alpha-Y, at p = 4 GPa
functional: WC
computed E_g: 0.00 eV
expt.: Y (α, P63/mmc) at ambient pressure: band gap = 0 eV (a metal, no gap)